First-principles data

With HISS, we obtain for Cd$_4$MgSTe$_4$ [R3m] a calculated band gap of 1.6 eV.